Computed values

interstitially incorporated Fe close to where the SiO2 film meets the Si(001) substrate in model 2, 1.5 Å into Si from interface 1, 4 O bond(s) at q = +2, 6 Si bond(s) at q = -2; HSE06 (remark: one site in one model; the defect moves or rebonds away from this site; its depth differs with its charge); total spin moment in charge state +2 4 μB; shortest bond distance from the Fe atom, to a neighbouring O, charge state +2 2.081 Å; atomic charge of Fe in the intrinsic atomic orbital basis, charge state +2 1.43 e; largest Hirshfeld atomic magnetic moment, on Fe, in charge state +2 3.72 μB
monoclinic hafnium(IV) oxide (space group P21/c), W_{Hf}–S_{O} center, charge 0, spin 1, on the O site with 3 Hf at a mean 2.08 Å, about C1 symmetry, nucleus: Hf with 7 O at 2.04 to 2.26 Å, 3.35 Å from the atom with the most spin; PBEsol on HSE06 geometries (remark: hardly checked against measurements for such a metal; the isotropic part lacks core polarization); ¹⁷⁷Hf Fermi contact hyperfine interaction 6.12 MHz; axial part (A∥ − A_iso)/2 of the ¹⁷⁷Hf hyperfine tensor 0.25 MHz
tetragonal ordered AlSb0.5As0.5 (space group P-4m2), P_{i}, chemically ordered alloy; DD-RSH-CAM; nearest-neighbor P-Al distance (charge state +1) 2.26 Å; nearest-neighbor P-As distance (charge state 0) 2.22 Å; nearest-neighbor P-Al distance (charge state -1) 2.30 Å
Zn on Al's site near the interface of amorphous Al2O3 on amorphous InGa3Zn2O8, 0.2 Å into the amorphous Al2O3 from interface 2, at a site bonded to 4 O; r2SCAN (remark: one site in one model; the glass itself may hold the carrier; involves a charge at which the stack's own anions bond to each other; the same calculation in HSE06 missed its lab check); ε(+1/-1) − E_VBM, a-InGa3Zn2O8 0.49 eV